r2SCAN with spin–orbit coupling run on FeMg2SrH8 (space group P-3m1, no. 164), n-type carriers finished: thermoelectric power at 600 K and a carrier density of 1e+18 cm⁻³ = -652 μV K⁻¹, thermoelectric power at 600 K and a carrier density of 1e+19 cm⁻³ = -455 μV K⁻¹, thermoelectric power at 600 K and a carrier density of 1e+20 cm⁻³ = -260 μV K⁻¹, thermoelectric power at 600 K and a carrier density of 1e+21 cm⁻³ = -96 μV K⁻¹
HSE06 with spin–orbit coupling run on SnNaP (space group P6_3mc, no. 186), n-type carriers finished: thermoelectric power at 600 K and a carrier density of 1e+18 cm⁻³ = -582 μV K⁻¹, thermoelectric power at 600 K and a carrier density of 1e+19 cm⁻³ = -385 μV K⁻¹, thermoelectric power at 600 K and a carrier density of 1e+20 cm⁻³ = -200 μV K⁻¹, thermoelectric power at 600 K and a carrier density of 1e+21 cm⁻³ = -62 μV K⁻¹
HSE06 with spin–orbit coupling run on GaSr2GeP (space group P2_1/m, no. 11), n-type carriers finished: thermoelectric power at 600 K and a carrier density of 1e+18 cm⁻³ = -37 μV K⁻¹, thermoelectric power at 600 K and a carrier density of 1e+19 cm⁻³ = -397 μV K⁻¹, thermoelectric power at 600 K and a carrier density of 1e+20 cm⁻³ = -240 μV K⁻¹, thermoelectric power at 600 K and a carrier density of 1e+21 cm⁻³ = -75 μV K⁻¹
HSE06 with spin–orbit coupling run on Mg5SeS4 (space group I4/mmm, no. 139), holes in the valence band finished: thermoelectric power at 600 K and a carrier density of 1e+18 cm⁻³ = 702 μV K⁻¹, thermoelectric power at 600 K and a carrier density of 1e+19 cm⁻³ = 504 μV K⁻¹, thermoelectric power at 600 K and a carrier density of 1e+20 cm⁻³ = 311 μV K⁻¹, thermoelectric power at 600 K and a carrier density of 1e+21 cm⁻³ = 145 μV K⁻¹
r2SCAN with spin–orbit coupling run on MoIn2O6 (space group P4_2/mnm, no. 136), holes in the valence band (remark: The undoped crystal's own electrons and holes change the coefficient by 10 μV/K or more up to 10¹⁸ per cm³ at 900 K, and the second set's often at heavier doping and lower temperature too. Those values hang on the gap, and on giving electrons and holes the same relaxation time. r2SCAN usually makes a gap too narrow. HSE06 gives these bands a gap of 2.32 eV) finished: thermoelectric power at 600 K and a carrier density of 1e+18 cm⁻³ = 682 μV K⁻¹, thermoelectric power at 600 K and a carrier density of 1e+19 cm⁻³ = 484 μV K⁻¹, thermoelectric power at 600 K and a carrier density of 1e+20 cm⁻³ = 290 μV K⁻¹, thermoelectric power at 600 K and a carrier density of 1e+21 cm⁻³ = 128 μV K⁻¹
r2SCAN with spin–orbit coupling run on CrVO4-type InPO4 (space group Cmcm), electrons finished: thermoelectric power at 600 K and a carrier density of 1e+18 cm⁻³ = -460 μV K⁻¹, thermoelectric power at 600 K and a carrier density of 1e+19 cm⁻³ = -266 μV K⁻¹, thermoelectric power at 600 K and a carrier density of 1e+20 cm⁻³ = -102 μV K⁻¹
r2SCAN with spin–orbit coupling run on sodium indium double tungstate (space group P2/c, no. 13), n-type carriers (remark: The electrons are so heavy that they may hop rather than move in bands, which the calculation assumes) finished: thermoelectric power at 600 K and a carrier density of 1e+18 cm⁻³ = -812 μV K⁻¹, thermoelectric power at 600 K and a carrier density of 1e+19 cm⁻³ = -614 μV K⁻¹, thermoelectric power at 600 K and a carrier density of 1e+20 cm⁻³ = -415 μV K⁻¹, thermoelectric power at 600 K and a carrier density of 1e+21 cm⁻³ = -213 μV K⁻¹
HSE06 with spin–orbit coupling run on Zn2BaO3 (space group Immm, no. 71), holes in the valence band finished: thermoelectric power at 600 K and a carrier density of 1e+18 cm⁻³ = 694 μV K⁻¹, thermoelectric power at 600 K and a carrier density of 1e+19 cm⁻³ = 496 μV K⁻¹, thermoelectric power at 600 K and a carrier density of 1e+20 cm⁻³ = 299 μV K⁻¹, thermoelectric power at 600 K and a carrier density of 1e+21 cm⁻³ = 116 μV K⁻¹
HSE06 with spin–orbit coupling run on Zr4MgO9 (space group C2/m, no. 12), n-type carriers finished: thermoelectric power at 600 K and a carrier density of 1e+18 cm⁻³ = -668 μV K⁻¹, thermoelectric power at 600 K and a carrier density of 1e+19 cm⁻³ = -469 μV K⁻¹, thermoelectric power at 600 K and a carrier density of 1e+20 cm⁻³ = -272 μV K⁻¹, thermoelectric power at 600 K and a carrier density of 1e+21 cm⁻³ = -77 μV K⁻¹
r2SCAN with spin–orbit coupling run on barium tritelluride (space group P-42_1m, no. 113), holes in the valence band (remark: The undoped crystal's own electrons and holes change the coefficient by 10 μV/K or more up to 10¹⁹ per cm³ at 900 K, and the second set's often at heavier doping and lower temperature too. Those values hang on the gap, and on giving electrons and holes the same relaxation time. r2SCAN usually makes a gap too narrow. HSE06 gives these bands a gap of 1.38 eV) finished: thermoelectric power at 600 K and a carrier density of 1e+18 cm⁻³ = 759 μV K⁻¹, thermoelectric power at 600 K and a carrier density of 1e+19 cm⁻³ = 561 μV K⁻¹, thermoelectric power at 600 K and a carrier density of 1e+20 cm⁻³ = 364 μV K⁻¹, thermoelectric power at 600 K and a carrier density of 1e+21 cm⁻³ = 173 μV K⁻¹
HSE06 with spin–orbit coupling run on BaSr2O3 (space group P-3m1), holes finished: thermoelectric power at 600 K and a carrier density of 1e+18 cm⁻³ = 856 μV K⁻¹, thermoelectric power at 600 K and a carrier density of 1e+19 cm⁻³ = 658 μV K⁻¹, thermoelectric power at 600 K and a carrier density of 1e+20 cm⁻³ = 460 μV K⁻¹, thermoelectric power at 600 K and a carrier density of 1e+21 cm⁻³ = 269 μV K⁻¹
r2SCAN with spin–orbit coupling run on Cd2Ba3Sb4 (space group C2/m, no. 12), n-type carriers (remark: The undoped crystal's own electrons and holes change the coefficient by 10 μV/K or more up to 10²⁰ per cm³ at 300 K, up to 10²⁰ at 600 K and up to 10²⁰ at 900 K, and the second set's often at heavier doping and lower temperature too. Those values hang on the overlap, and on giving electrons and holes the same relaxation time. r2SCAN can close a real gap. HSE06 gives these bands no gap) finished: thermoelectric power at 600 K and a carrier density of 1e+18 cm⁻³ = -9 μV K⁻¹, thermoelectric power at 600 K and a carrier density of 1e+19 cm⁻³ = -11 μV K⁻¹, thermoelectric power at 600 K and a carrier density of 1e+20 cm⁻³ = -26 μV K⁻¹, thermoelectric power at 600 K and a carrier density of 1e+21 cm⁻³ = -21 μV K⁻¹
r2SCAN with spin–orbit coupling run on SnCaN2 (space group R-3m, no. 166), holes in the valence band finished: thermoelectric power at 600 K and a carrier density of 1e+18 cm⁻³ = 786 μV K⁻¹, thermoelectric power at 600 K and a carrier density of 1e+19 cm⁻³ = 588 μV K⁻¹, thermoelectric power at 600 K and a carrier density of 1e+20 cm⁻³ = 390 μV K⁻¹, thermoelectric power at 600 K and a carrier density of 1e+21 cm⁻³ = 203 μV K⁻¹
HSE06 with spin–orbit coupling run on C6H6AgBF4N4 (space group Pc), holes finished: thermoelectric power at 600 K and a carrier density of 1e+18 cm⁻³ = 681 μV K⁻¹, thermoelectric power at 600 K and a carrier density of 1e+19 cm⁻³ = 482 μV K⁻¹, thermoelectric power at 600 K and a carrier density of 1e+20 cm⁻³ = 285 μV K⁻¹, thermoelectric power at 600 K and a carrier density of 1e+21 cm⁻³ = 101 μV K⁻¹
HSE06 with spin–orbit coupling run on ottemannite ditin trisulfide, holes in the valence band finished: thermoelectric power at 600 K and a carrier density of 1e+18 cm⁻³ = 621 μV K⁻¹, thermoelectric power at 600 K and a carrier density of 1e+19 cm⁻³ = 423 μV K⁻¹, thermoelectric power at 600 K and a carrier density of 1e+20 cm⁻³ = 228 μV K⁻¹, thermoelectric power at 600 K and a carrier density of 1e+21 cm⁻³ = 58 μV K⁻¹
HSE06 with spin–orbit coupling run on TiCu4Te4 (space group I-42m, no. 121), n-type carriers finished: thermoelectric power at 600 K and a carrier density of 1e+18 cm⁻³ = -665 μV K⁻¹, thermoelectric power at 600 K and a carrier density of 1e+19 cm⁻³ = -467 μV K⁻¹, thermoelectric power at 600 K and a carrier density of 1e+20 cm⁻³ = -274 μV K⁻¹, thermoelectric power at 600 K and a carrier density of 1e+21 cm⁻³ = -114 μV K⁻¹
r2SCAN with spin–orbit coupling run on spinel Sc2ZnO4, n-type carriers finished: thermoelectric power at 600 K and a carrier density of 1e+18 cm⁻³ = -490 μV K⁻¹, thermoelectric power at 600 K and a carrier density of 1e+19 cm⁻³ = -295 μV K⁻¹, thermoelectric power at 600 K and a carrier density of 1e+20 cm⁻³ = -123 μV K⁻¹
HSE06 with spin–orbit coupling run on Zn2VO7P (space group Cm, no. 8), n-type carriers (remark: The electrons are so heavy that they may hop rather than move in bands, which the calculation assumes) finished: thermoelectric power at 600 K and a carrier density of 1e+18 cm⁻³ = -788 μV K⁻¹, thermoelectric power at 600 K and a carrier density of 1e+19 cm⁻³ = -589 μV K⁻¹, thermoelectric power at 600 K and a carrier density of 1e+20 cm⁻³ = -391 μV K⁻¹, thermoelectric power at 600 K and a carrier density of 1e+21 cm⁻³ = -198 μV K⁻¹
r2SCAN with spin–orbit coupling run on ZnCa3O4 (space group Pmn2_1, no. 31), n-type carriers finished: thermoelectric power at 600 K and a carrier density of 1e+18 cm⁻³ = -474 μV K⁻¹, thermoelectric power at 600 K and a carrier density of 1e+19 cm⁻³ = -279 μV K⁻¹, thermoelectric power at 600 K and a carrier density of 1e+20 cm⁻³ = -111 μV K⁻¹
r2SCAN with spin–orbit coupling run on Al2PbS4 (space group Cccm, no. 66), holes in the valence band finished: thermoelectric power at 600 K and a carrier density of 1e+18 cm⁻³ = 721 μV K⁻¹, thermoelectric power at 600 K and a carrier density of 1e+19 cm⁻³ = 523 μV K⁻¹, thermoelectric power at 600 K and a carrier density of 1e+20 cm⁻³ = 326 μV K⁻¹, thermoelectric power at 600 K and a carrier density of 1e+21 cm⁻³ = 144 μV K⁻¹
HSE06 with spin–orbit coupling run on Sr3Ga3SbSi2O14 (space group P321), holes (remark: The holes are so heavy that they may hop rather than move in bands, which the calculation assumes) finished: thermoelectric power at 600 K and a carrier density of 1e+18 cm⁻³ = 840 μV K⁻¹, thermoelectric power at 600 K and a carrier density of 1e+19 cm⁻³ = 641 μV K⁻¹, thermoelectric power at 600 K and a carrier density of 1e+20 cm⁻³ = 443 μV K⁻¹, thermoelectric power at 600 K and a carrier density of 1e+21 cm⁻³ = 244 μV K⁻¹
r2SCAN with spin–orbit coupling run on BaGeSi3O9 (space group P-6c2, no. 188), n-type carriers finished: thermoelectric power at 600 K and a carrier density of 1e+18 cm⁻³ = -505 μV K⁻¹, thermoelectric power at 600 K and a carrier density of 1e+19 cm⁻³ = -309 μV K⁻¹, thermoelectric power at 600 K and a carrier density of 1e+20 cm⁻³ = -132 μV K⁻¹
r2SCAN with spin–orbit coupling run on Al3BC (space group P63/mmc), holes (remark: The undoped crystal's own electrons and holes change the coefficient by 10 μV/K or more up to 10¹⁸ per cm³ at 600 K and up to 10¹⁹ at 900 K, and the second set's often at heavier doping and lower temperature too. Those values hang on the gap, and on giving electrons and holes the same relaxation time. r2SCAN usually makes a gap too narrow. HSE06 gives these bands a gap of 0.99 eV) finished: thermoelectric power at 600 K and a carrier density of 1e+18 cm⁻³ = 606 μV K⁻¹, thermoelectric power at 600 K and a carrier density of 1e+19 cm⁻³ = 428 μV K⁻¹, thermoelectric power at 600 K and a carrier density of 1e+20 cm⁻³ = 236 μV K⁻¹, thermoelectric power at 600 K and a carrier density of 1e+21 cm⁻³ = 74 μV K⁻¹
HSE06 with spin–orbit coupling run on C6H6N4O3Pb (space group P-1, no. 2), n-type carriers (remark: The electrons are so heavy that they may hop rather than move in bands, which the calculation assumes) finished: thermoelectric power at 600 K and a carrier density of 1e+18 cm⁻³ = -760 μV K⁻¹, thermoelectric power at 600 K and a carrier density of 1e+19 cm⁻³ = -561 μV K⁻¹, thermoelectric power at 600 K and a carrier density of 1e+20 cm⁻³ = -362 μV K⁻¹, thermoelectric power at 600 K and a carrier density of 1e+21 cm⁻³ = -152 μV K⁻¹
HSE06 with spin–orbit coupling run on distrontium cerium oxide (space group Pbam, no. 55), n-type carriers (remark: The electrons are so heavy that they may hop rather than move in bands, which the calculation assumes) finished: thermoelectric power at 600 K and a carrier density of 1e+18 cm⁻³ = -816 μV K⁻¹, thermoelectric power at 600 K and a carrier density of 1e+19 cm⁻³ = -618 μV K⁻¹, thermoelectric power at 600 K and a carrier density of 1e+20 cm⁻³ = -419 μV K⁻¹, thermoelectric power at 600 K and a carrier density of 1e+21 cm⁻³ = -220 μV K⁻¹
r2SCAN with spin–orbit coupling run on BeAg2SiS4 (space group I-4, no. 82), holes in the valence band finished: thermoelectric power at 600 K and a carrier density of 1e+18 cm⁻³ = 766 μV K⁻¹, thermoelectric power at 600 K and a carrier density of 1e+19 cm⁻³ = 568 μV K⁻¹, thermoelectric power at 600 K and a carrier density of 1e+20 cm⁻³ = 371 μV K⁻¹, thermoelectric power at 600 K and a carrier density of 1e+21 cm⁻³ = 186 μV K⁻¹
HSE06 with spin–orbit coupling run on AgIn(SO4)2 (space group C2/m), electrons finished: thermoelectric power at 600 K and a carrier density of 1e+18 cm⁻³ = -494 μV K⁻¹, thermoelectric power at 600 K and a carrier density of 1e+19 cm⁻³ = -299 μV K⁻¹, thermoelectric power at 600 K and a carrier density of 1e+20 cm⁻³ = -124 μV K⁻¹
r2SCAN with spin–orbit coupling run on GaAlSb2 (space group P-4m2), holes (remark: The undoped crystal's own electrons and holes change the coefficient by 10 μV/K or more up to 10¹⁸ per cm³ at 600 K and up to 10¹⁹ at 900 K, and the second set's often at heavier doping and lower temperature too. Those values hang on the gap, and on giving electrons and holes the same relaxation time. r2SCAN usually makes a gap too narrow. HSE06 gives these bands a gap of 0.86 eV) finished: thermoelectric power at 600 K and a carrier density of 1e+18 cm⁻³ = 493 μV K⁻¹, thermoelectric power at 600 K and a carrier density of 1e+19 cm⁻³ = 314 μV K⁻¹, thermoelectric power at 600 K and a carrier density of 1e+20 cm⁻³ = 144 μV K⁻¹, thermoelectric power at 600 K and a carrier density of 1e+21 cm⁻³ = 56 μV K⁻¹
r2SCAN with spin–orbit coupling run on InPt2Zr2Sb (space group I-42d, no. 122), holes in the valence band (remark: The undoped crystal's own electrons and holes change the coefficient by 10 μV/K or more up to 10¹⁹ per cm³ at 900 K, and the second set's often at heavier doping and lower temperature too. Those values hang on the gap, and on giving electrons and holes the same relaxation time. HSE06 gives these bands a gap of 1.16 eV) finished: thermoelectric power at 600 K and a carrier density of 1e+18 cm⁻³ = 649 μV K⁻¹, thermoelectric power at 600 K and a carrier density of 1e+19 cm⁻³ = 452 μV K⁻¹, thermoelectric power at 600 K and a carrier density of 1e+20 cm⁻³ = 258 μV K⁻¹, thermoelectric power at 600 K and a carrier density of 1e+21 cm⁻³ = 94 μV K⁻¹
HSE06 with spin–orbit coupling run on trigonal yttrium oxide fluoride, n-type carriers finished: thermoelectric power at 600 K and a carrier density of 1e+18 cm⁻³ = -720 μV K⁻¹, thermoelectric power at 600 K and a carrier density of 1e+19 cm⁻³ = -522 μV K⁻¹, thermoelectric power at 600 K and a carrier density of 1e+20 cm⁻³ = -323 μV K⁻¹, thermoelectric power at 600 K and a carrier density of 1e+21 cm⁻³ = -128 μV K⁻¹
HSE06 with spin–orbit coupling run on Cr2SrRb2O8 (space group R-3m, no. 166), holes in the valence band finished: thermoelectric power at 600 K and a carrier density of 1e+18 cm⁻³ = 774 μV K⁻¹, thermoelectric power at 600 K and a carrier density of 1e+19 cm⁻³ = 576 μV K⁻¹, thermoelectric power at 600 K and a carrier density of 1e+20 cm⁻³ = 379 μV K⁻¹, thermoelectric power at 600 K and a carrier density of 1e+21 cm⁻³ = 189 μV K⁻¹
HSE06 with spin–orbit coupling run on L12 PbPt3, n-type carriers finished: thermoelectric power at 600 K and a carrier density of 1e+18 cm⁻³ = 26 μV K⁻¹, thermoelectric power at 600 K and a carrier density of 1e+19 cm⁻³ = 26 μV K⁻¹, thermoelectric power at 600 K and a carrier density of 1e+20 cm⁻³ = 18 μV K⁻¹, thermoelectric power at 600 K and a carrier density of 1e+21 cm⁻³ = -49 μV K⁻¹